Computed values

With CCSD(T)//ωB97X-D3(BJ), we obtain for the gas-phase dissociative ionization e⁻ + VO(OiPr) → V(OiPr)⁺ + O + 2 e⁻ (remark: not checked against measurements; some of this molecule's thresholds have a large triples correction) a thermochemical threshold energy at 0 K of 12.95 eV.
Calculations on a substitutional tantalum impurity at the hafnium site (TaHf) in o-HfO2 in #29 (in its lowest form at each charge) with HSE06 (remark: not checked against measurements) yield a change in formation energy at a hydrostatic volume change of -1.5% (charge +1, Fermi level at the valence band top) of -76 meV, a change in formation energy at a hydrostatic volume change of +1.5% (charge +1, Fermi level at the valence band top) of 63 meV, a change in formation energy at -2% biaxial strain in the (001) plane (charge +1, Fermi level at the valence band top) of -113 meV, a change in formation energy at +2% biaxial strain in the (001) plane (charge +1, Fermi level at the valence band top) of 63 meV, a change in formation energy at -1% strain under uniaxial stress along [100] (charge +1, Fermi level at the valence band top) of 8 meV and a change in formation energy at +1% strain under uniaxial stress along [100] (charge +1, Fermi level at the valence band top) of -15 meV.
With r2SCAN+rVV10, we obtain for the reaction OH(surface) + HCl(g) → Cl(surface) + H2O(g) on low (α) cristobalite SiO2(101) with 4.9 nm⁻² single silanols, after Cl substitution of 1.2 nm⁻² OH (1.63 nm² cell) (remark: not checked against measurements) a mean reaction energy (from zero up to this coverage) of 0.19 eV and a mean reaction energy (from 0.6 per nm² up to this coverage) of 0.20 eV.
Calculations on the reaction [C6H5N]H* + Ta(NMe2)5 → [C6H5N]Ta(NMe2)4* + HNMe2 (Ta(NMe2)5 = pentakis(dimethylamido)tantalum) at a full inhibitor layer of aniline (bound by aniline → C6H6N* + ½ H2; 2.0 per nm²) on clean (110) surface of tungsten (1.48 nm² cell, gas at 10 Pa) with transition-state theory on optB88-vdW//r2SCAN+rVV10 (remark: not checked against measurements; an unconfirmed saddle; with estimated vibrations) yield a log10 of the net rate per site in s⁻¹, ignoring competing reactions (150 °C) of 0.0, a log10 of the net rate per site in s⁻¹, ignoring competing reactions (250 °C) of -1.2 and a log10 of the net rate per site in s⁻¹, ignoring competing reactions (350 °C) of -2.0.
Calculations on Hf0.5Zr0.5O2 in the tetragonal P42/nmc structure with Ga replacing 12.5% of the cations, charge-balanced by vacancies on 3.12% of the O sites (stress-free, one quasi-random Hf14Zr14Ga4O62 cell) with HSE06 (remark: not checked against measurements; the tetragonal cell is distorted, and is tetragonal only on average) yield a calculated band gap (counting any defect levels) of 5.42 eV.
Calculations on aluminum at an interstitial site (Al(i)) in tetragonal perovskite BaO3Ti with r2SCAN (remark: the perfect host is probably unstable at 0 K) yield a Bader charge of the Al atom (defect charge +3) of 2.54 e.
With r2SCAN + transition-state theory with r2SCAN vibrations, we obtain for the rhodium self-interstitial (Rh(i)) in cubic AlRh in #221 (remark: this method missed its lab check on diffusion in compounds) a log10 of the defect's own diffusion coefficient in cm²/s at 300 °C of -6.8.
Calculations on an O atom (neighbours Ga at 1.86 Å (which has 4 O), Zn at 1.98 Å (4 O), In at 2.19 Å (6 O), In at 2.21 Å (5 O); 3.99 Å from the defect) at an O vacancy (charge 0; the missing O was bonded to 3 In and 1 Zn; nearest metals In at 1.7 Å, In at 1.9 Å, Zn at 2.2 Å, In at 2.7 Å and In at 3.5 Å) in amorphous InGaZnO_x (In/Ga/Zn molar ratio 5/1/3) with LAK with a full core hole on r2SCAN geometries (remark: such values missed their lab check; a learned potential made the glass) yield a shift of the onset of the O K-edge absorption (relative to the same atom without the defect) of 0.14 eV and a shift of the centroid of the O K-edge absorption (relative to the same atom without the defect) of -0.24 eV.
With CCSD(T)//ωB97X-D3(BJ), we obtain for the gas-phase ion-pair formation e⁻ + SnH3(NHMe) → SnH3⁻ + NHMe⁺ (rearranged) + e⁻ (remark: not checked against measurements) a thermochemical threshold energy at 0 K of 6.93 eV.
With HSE06 ΔSCF on r2SCAN geometries, we obtain for an O atom (neighbours Ga at 1.79 Å (which has 4 O), Zn at 1.90 Å (4 O), In at 2.15 Å (6 O)) in amorphous InGaZnO4 (cooled at 3 K/ps) (defect-free, quenched sample 5) (remark: not checked against measurements; a learned potential made the glass) a core-level O 1s binding-energy shift (relative to its element's mean in the defect-free film) of 0.10 eV.
With r2SCAN-D4//ωB97X-D3(BJ), we obtain for the gas-phase dissociative ionization e⁻ + In(NMe2) → In + NMe2⁺ + 2 e⁻ (remark: not checked against measurements; a ground state's spin is unsure; the ion is taken intact, though it has a lower isomer) a thermochemical threshold energy at 0 K of 10.94 eV.
With RPBE//r2SCAN+rVV10, we obtain for the reaction SiMe3(NMe2) → C5H14NSi* + H* (by C-H scission; SiMe3(NMe2) = (dimethylamino)trimethylsilane) on clean (0001) surface of ruthenium (1.01 nm² cell) (remark: not checked against measurements) a reaction energy (from the separated reactants to the adsorbed products, with the surface annealed) of 0.30 eV.
Calculations on antipolar orthorhombic (Pbca) Hf0.5Zr0.5O2 with V on 12.5% of the cation sites and compensating vacancies on 3.12% of the cation sites (stress-free, one quasi-random Zr14Hf13V4O64 cell) with LDA (remark: not checked against measurements) yield a shortest edge of the pseudocubic cell of 4.909 Å, a middle edge of the pseudocubic cell of 4.998 Å and a longest edge of the pseudocubic cell of 5.156 Å.
Calculations on titanium ad-atom on a free-standing GaS sheet one layer thick with rev-vdW-DF2 yield a most stable charge with Fermi level in mid gap of 0.00 e.
With B3LYP-D4/C-PCM with no outer waters, we obtain for aqueous [In(SO4)2(H2O)4]⁻ (octahedral, singlet, ligand bound by 2 sulfuryl O; ligand, in any protonation state: sulfate) a highest harmonic wavenumber of 3774 cm-1.
With ωB97M-V//ωB97X-D3(BJ), we obtain for the gas-phase dissociation SbCl2(NHMe)⁺ → SbCl2⁺ + NHMe (remark: not checked against measurements; the ion is at best metastable) a dissociation energy at 0 K of 2.29 eV.